crystal & space group & case & method & remark & result \\
\hline
GeBiSbTe4 & Cm & sheet, 1 layer & rev-vdW-DF2 & - & mean distance to the nearest neighbour 2.972 Å; height between the outermost atoms 11.29 Å; lattice constant a 4.278 Å; lattice constant b 7.406 Å \\
AgPdMn$_{2}$As$_{2}$(001) surface & No. 115 & film 6.5 angstroms in thickness & GGA-PBEsol & not the ground state & mean distance to the nearest neighbour 2.723 Å; distance between the film's outermost nuclei 4.166 Å; shortest distance between two atoms 2.722 Å \\
Ir$_{2}$Al$_{9}$(001) surface & No. 14 & film 13.1 angstroms in thickness & GGA-PBE & - & mean distance to the nearest neighbour 2.515 Å; distance between the film's outermost nuclei 12.60 Å; shortest distance between two atoms 2.430 Å \\
WGeSi & P4/nmm & (100) surface, 8.1 Å film & GGA-PBEsol & - & mean distance to the nearest neighbour 2.573 Å; distance between the film's outermost nuclei 6.807 Å; shortest distance between two atoms 2.498 Å \\
Al$_{2}$CS(11-20) surface & No. 160 & film 10.4 angstroms in thickness & GGA-PBE & - & mean distance to the nearest neighbour 2.016 Å; distance between the film's outermost nuclei 9.144 Å; shortest distance between two atoms 1.844 Å \\
Rb2S & Pnma & (010) surface, 7.6 Å film & GGA-PBEsol & - & mean distance to the nearest neighbour 3.108 Å; distance between the film's outermost nuclei 6.678 Å; shortest distance between two atoms 3.042 Å \\
MgLuLi$_{2}$(110) surface & No. 225 & film 12.5 angstroms in thickness & GGA-PBE & - & mean distance to the nearest neighbour 2.978 Å; distance between the film's outermost nuclei 11.20 Å; shortest distance between two atoms 2.833 Å \\
VMo$_{4}$(010) surface & No. 69 & film 6.7 angstroms in thickness & GGA-PBE & - & mean distance to the nearest neighbour 2.644 Å; distance between the film's outermost nuclei 4.364 Å; shortest distance between two atoms 2.630 Å \\
stishovite (SiO$_{2}$) & - & (110) surface, film 5.9 angstroms in thickness & DFT-LDA & - & mean distance to the nearest neighbour 1.694 Å; distance between the film's outermost nuclei 5.479 Å; shortest distance between two atoms 1.655 Å \\
Fe$_{2}$Ni$_{3}$ & - & (001) film, ~13 Å thick ({110} of the parent cubic lattice), outermost Ni replaced by Pd & GGA-PBE & - & mean distance to the nearest neighbour 2.490 Å; height between the outermost atoms 11.67 Å; distance from a replaced site to the nearest atom of the rest of the film 2.610 Å \\
LaO(110) surface & No. 225 & film 3.6 angstroms in thickness & GGA-PBEsol & - & mean distance to the nearest neighbour 2.239 Å; distance between the film's outermost nuclei 2.135 Å; shortest distance between two atoms 2.239 Å \\
Ni3Ge2 & P-6m2 & (11-20) surface, 5.8 Å film & GGA-PBEsol & - & mean distance to the nearest neighbour 2.355 Å; distance between the film's outermost nuclei 4.194 Å; shortest distance between two atoms 2.280 Å \\